Simulation summary

BaInO2F in No. 123; DFT-r2SCAN; formation energy per atom -2.7 eV atom⁻¹
LaEuMg in No. 69; DFT-PBE; formation energy per atom 0.0 eV atom⁻¹